Computed values

1. H-terminated Si(001)-(2×1) under −3.0% biaxial strain, neutral Sn atom on Si's site, periodic cell with a 2.22 nm² cross section: RPBE//r²SCAN+rVV10 (remark: r2SCAN+rVV10 missed its lab check) segregation energy from the ninth atomic layer to the top atomic layer (negative if favourable) -0.30 eV, segregation energy from the ninth atomic layer to the second atomic layer (negative if favourable) -0.18 eV, segregation energy from the ninth atomic layer to the third atomic layer (between the dimer rows) (negative if favourable) -0.23 eV, segregation energy from the ninth atomic layer to the third atomic layer (under a dimer row) (negative if favourable) 0.00 eV, segregation energy from the ninth atomic layer to the fourth atomic layer (between the dimer rows) (negative if favourable) -0.22 eV, segregation energy from the ninth atomic layer to the fourth atomic layer (under a dimer row) (negative if favourable) 0.12 eV
2. clean Si(001)-2x1 with its in-plane lattice constant changed by −3.0%, neutral Ge atom on Si's site, 2.22 nm² slab cell: HSE06-D3(BJ)//r²SCAN+rVV10 (remark: r2SCAN+rVV10 missed its lab check) surface-layer segregation energy, referenced to the ninth layer, negative if favourable -0.37 eV, energy change on moving the atom from the ninth to the second layer -0.01 eV, third-layer segregation energy between the dimer rows, referenced to the ninth layer, negative if favourable -0.03 eV, energy of the atom in the third layer under a dimer row relative to the ninth layer 0.04 eV, E(layer 4, between dimer rows) − E(layer 9) -0.04 eV, E_seg, 9th → 4th layer, under a dimer row (negative if favorable) 0.03 eV
3. Cl-covered Si(001)-2×1, neutral C atom on Si's site, 2.36 nm² cell: RPBE//r²SCAN+rVV10 (remark: r2SCAN+rVV10 missed its lab check) surface-layer segregation energy, referenced to the ninth layer, negative if favourable 0.75 eV, energy change on moving the atom from the ninth to the second layer -0.46 eV, third-layer segregation energy between the dimer rows, referenced to the ninth layer, negative if favourable 0.37 eV, energy of the atom in the third layer under a dimer row relative to the ninth layer -0.42 eV, E(layer 4, between dimer rows) − E(layer 9) 0.25 eV, E_seg, 9th → 4th layer, under a dimer row (negative if favorable) -0.37 eV
4. clean Si(001)-(2×1), neutral P atom on Si's site, 2.36 nm² slab cell: HSE06-D3(BJ)//r²SCAN+rVV10 (remark: r2SCAN+rVV10 missed its lab check; its electronic state is in doubt) surface-layer segregation energy, referenced to the ninth layer, negative if favourable -1.13 eV, energy change on moving the atom from the ninth to the second layer -0.39 eV, third-layer segregation energy between the dimer rows, referenced to the ninth layer, negative if favourable 0.01 eV, energy of the atom in the third layer under a dimer row relative to the ninth layer -0.52 eV, E(layer 4, between dimer rows) − E(layer 9) -0.05 eV, E_seg, 9th → 4th layer, under a dimer row (negative if favorable) -0.56 eV